First-principles data

r²SCAN+rVV10 gives one H atom on free-standing monolayer h-BN with a four-atom hole (one N and its three neighbours) whose 6 rim atoms each carry one H (remark: barely checked against measurements) a binding energy (at its deepest site, against the free atom, positive if bound) of 0.11 eV, an energy relative to ½ H2 (at its deepest site) of 2.22 eV and an energy relative to an adatom on the pristine sheet (at its deepest site) of -0.04 eV.
r²SCAN+rVV10 predicts that Sn substituting for Al at the coincidence interface of Al-terminated θ-CuAl2(001) with two sheets of graphene (most compressed Al site substituted, 1 solute/1.08 nm², supercell of 3:20 surface cells, relative rotation 15°, strain in graphene 3.5% and -0.4%) (remark: not checked against measurements; an idealized interface, with no sites tried inside the graphene) has a segregation energy from a substitutional site in bulk CuAl2 (negative if bound) of 0.15 eV.